Task: estimate the r2SCAN meta-GGA result for ordered Hf0.5Zr1.5Fe2Cu in P1.
Answer: average distance from Hf to its 15 nearest neighbors 2.965 Å